DFT results

Crystal; Case; Method; Remark; Result
H-terminated Si(110) except at the reaction site; reaction Ge2H6(g) → GeH3* + GeH3* (dissociative adsorption) at two bonded surface atoms (bare Si and bare Si), 1.25 nm² cell; HSE06-D3(BJ)//r²SCAN+rVV10; not checked against measurements; "precursor-state adsorption energy before reaction (negative = bound) -0.69 eV; reaction energy ΔE, separated reactants → product, at the most favorable site found -2.77 eV"
(0001) LaF3; ligand transfer F* + Al(CH3)3 → CH3* + AlF(CH3)2, which hands CH3 to a top La atom (originally bonded to 9 F), 1.33 nm² cell; r²SCAN+rVV10; not checked against measurements; "adsorption energy of the unreacted molecule (negative = exothermic) -1.56 eV; reaction energy before product desorption, relative to the separated reactants -0.35 eV"
hydroxylated monoclinic HfO2(001), with 7.6 bridging OH per nm²; reaction O-H* + AlMe2Cl → O-AlMeCl* + CH4 (first ligand exchange), 1.06 nm² cell; rev-vdW-DF2//r²SCAN+rVV10; not checked against measurements; "precursor-state adsorption energy before reaction (negative = bound) -1.92 eV; overall reaction energy, from separated reactants to separated products -3.56 eV; reaction energy ΔE, separated reactants → adsorbed products (before desorption) -3.77 eV; desorption energy of the gaseous product 0.20 eV"
bare α-quartz SiO2(0001), closed by siloxane bridges; reaction HfCl4 → HfCl3* + Cl* (dissociative adsorption), 1.44 nm² cell; ωB97M-V//r²SCAN+rVV10; not checked against measurements; "precursor-state adsorption energy before reaction (negative = bound) -0.44 eV; reaction energy ΔE, separated reactants → product, at the most favorable site found 2.81 eV"
hydroxylated In2O3 (bixbyite) (111), 3.4 bridging OH/nm^2; reaction O-H* + InMe3 → O-InMe2* + CH4 (first ligand exchange), 1.78 nm² cell; RPBE//r²SCAN+rVV10; not checked against measurements; "precursor-state adsorption energy before reaction (negative = bound) -0.02 eV; overall reaction energy, from separated reactants to separated products -0.56 eV; reaction energy from separated reactants to separated products, best site found -1.34 eV; reaction energy ΔE, separated reactants → adsorbed products (before desorption) -0.41 eV; desorption energy of the gaseous product -0.16 eV"
H/Ge(100)-(2×1) with H-Ge-Ge-H dimers; etch step (*Ge)2(*GeH)GeH + HBr(g) → (*Ge)2(*GeH)GeBr + H2(g) (HBr replacing H), 1.28 nm² cell; RPBE//r²SCAN+rVV10; not checked against measurements; "adsorption energy of the pre-reaction complex (negative if exothermic) 0.18 eV; energy of the separated products relative to the separated reactants -0.72 eV; energy of the adsorbed products relative to the separated reactants -0.59 eV; desorption energy of the gas-phase product -0.13 eV"
clean Si0.25Ge0.75(001)-2×1; reaction AsH3(g) → AsH2* + H* (dissociative adsorption) at the two atoms of one dimer (bare Si and bare Si), 2.51 nm² cell; RPBE//r²SCAN+rVV10; "not checked against measurements; one random arrangement of the alloy"; "precursor-state adsorption energy before reaction (negative = bound) -0.38 eV; product energy referenced to the separated reactants -1.78 eV"
bare rutile-phase SnO2(110) slab; ligand transfer O* + Hhfac → O-H* + hfac*, which hands hfac to a top Sn atom (originally bonded to 5 O), 1.29 nm² cell; r²SCAN+rVV10; "not checked against measurements; sensitive to the slab's thickness"; "adsorption energy of the unreacted molecule (negative = exothermic) -1.75 eV; energy of reaction, separated reactants to product -3.24 eV"
fluorinated α-phase Al2O3(0001) with 15.3 F per square nanometre; ligand transfer F* + Si(CH3)3(NMe2) → NMe2* + SiF(CH3)3, which hands NMe2 to a top Al atom (originally bonded to 3 O and 3 F), 1.37 nm² cell; ωB97M-V//r²SCAN+rVV10; not checked against measurements; "adsorption energy of the unreacted molecule (negative = exothermic) -0.54 eV; net reaction energy including product desorption, relative to the separated reactants, for the lowest-energy surface form found 0.82 eV"
Si0.5Ge0.5(100)-(2×1), with one Cl on each dimer atom; etch step (*Ge)2(*GeCl)SiCl + HCl(g) → (*Ge)(*GeCl)SiCl2 + *GeH (HCl breaking the Si-Ge back bond), at the Si that starts bonded to Cl at 2.04, Ge at 2.38, Ge at 2.39 and Ge at 2.46 Å, whose 2.38 Å bond breaks, 1.22 nm² cell; HSE06-D3(BJ)//r²SCAN+rVV10; "not checked against measurements; one random arrangement of the alloy"; "adsorption energy of the pre-reaction complex (negative if exothermic) -0.17 eV; relative energy of the product (separated reactants = 0) 0.34 eV; ΔE_rxn (separated reactants → product, best site found) 0.15 eV"
4H-SiC(0001), with one H on each top Si atom; reaction Si-H* + MoO2Cl2 → Si-MoO2Cl* + HCl (ligand exchange on a hydrogen-ended surface), 0.98 nm² cell; HSE06-D3(BJ)//r²SCAN+rVV10; "not checked against measurements; on the hexagonally stacked one of this polytype's two terraces"; "precursor-state adsorption energy before reaction (negative = bound) -0.44 eV; reaction energy from separated reactants to separated products, best site found 0.84 eV"
(0001) surface of β-Si3N4 covered by 6.0 NH2 and 6.0 NH per nm²; reaction N-H* + SiH2(NHtBu)2 → N-SiH2(NHtBu)* + tBuNH2 (first ligand exchange), 1.50 nm² cell; ωB97M-V//r²SCAN+rVV10; not checked against measurements; "precursor-state adsorption energy before reaction (negative = bound) -0.74 eV; overall reaction energy, from separated reactants to separated products -0.46 eV; reaction energy ΔE, separated reactants → adsorbed products (before desorption) -1.06 eV; desorption energy of the gaseous product 0.60 eV"
pristine Ru(0001) surface; reaction RuCp2 → C10H9Ru* + H* (dissociative adsorption), 1.01 nm² cell; RPBE//r²SCAN+rVV10; not checked against measurements; "precursor-state adsorption energy before reaction (negative = bound) 0.64 eV; product energy referenced to the separated reactants 0.06 eV"
bare W(110); reaction N2H4 → NH2* + NH2* (dissociative adsorption), 1.13 nm² cell; rev-vdW-DF2//r²SCAN+rVV10; not checked against measurements; "precursor-state adsorption energy before reaction (negative = bound) -1.84 eV; product energy referenced to the separated reactants -4.02 eV; reaction energy ΔE, separated reactants → product, at the most favorable site found -4.58 eV"
amorphous InGaZnO4 with a surface OH concentration of 6.9 per nm²; "reaction O-In(acac)2* + H2O → O-In(OH)(acac)* + Hacac (co-reactant's ligand exchange; following O-H* + In(acac)3 → O-In(acac)2* + Hacac; the grafted In is bonded to two O of the surface), 1.16 nm² cell"; HSE06-D3(BJ)//r²SCAN+rVV10; "not checked against measurements; one patch of a glass that a learned potential made"; "precursor-state adsorption energy before reaction (negative = bound) -0.94 eV; overall reaction energy, from separated reactants to separated products 1.25 eV; reaction energy from separated reactants to separated products, best site found 0.92 eV; reaction energy ΔE, separated reactants → adsorbed products (before desorption) 0.06 eV; desorption energy of the gaseous product 1.19 eV"
strained Si0.75Ge0.25(001)-(2×1):Cl, lattice-matched in plane to Si (strain −1.0%); "reaction SiH4(g) + Cl* → H* + SiH3Cl(g) (exchange with a surface group; the two bonds swap partners) at a surface Si atom, 2.36 nm² cell"; RPBE//r²SCAN+rVV10; "not checked against measurements; one random arrangement of the alloy"; "precursor-state adsorption energy before reaction (negative = bound) 0.08 eV; overall reaction energy, from separated reactants to separated products -0.19 eV; reaction energy ΔE, separated reactants → adsorbed products (before desorption) 0.83 eV"
bare WC(0001), ending in W; etch step CH3F(g) → CH2 (on 3 W) + F (on 1 W) + H (on 3 W) (CH3F breaking its C-F bond), 0.88 nm² cell; r²SCAN+rVV10; not checked against measurements; "adsorption energy of the unreacted molecule (negative = exothermic) -0.46 eV; energy of reaction, separated reactants to product -2.90 eV"
bare GaAs(001)-c(4×4)α; "reaction Zn(CH3)2(g) → ZnCH3* + CH3* (dissociative adsorption; ZnCH3 goes to the Ga atom and CH3 to the As atom) at the two atoms of one dimer (bare Ga and bare As), the dimer is the middle one of its block, 1.28 nm² cell"; RPBE//r²SCAN+rVV10; not checked against measurements; "precursor-state adsorption energy before reaction (negative = bound) 0.38 eV; product energy referenced to the separated reactants -0.05 eV"
bare (10-10) facet of AlN; etch step Cl2(g) → Cl (on 1 Al and 1 N) + Cl (on 1 Al) (Cl2 breaking its Cl-Cl bond), 0.93 nm² cell; rev-vdW-DF2//r²SCAN+rVV10; not checked against measurements; "adsorption energy of the unreacted molecule (negative = exothermic) -1.22 eV; energy of reaction, separated reactants to product -2.91 eV"
bare (100) facet of TiN; "etch step *Ti + *NH2 + HCl(g) → *Ti-Cl + NH3(g) (HCl turning NH2 into NH3; once the site has reacted with 2 HCl), 1.16 nm² cell"; rev-vdW-DF2//r²SCAN+rVV10; "not checked against measurements; its electronic state is in doubt"; adsorption energy of the unreacted molecule (negative = exothermic) -0.80 eV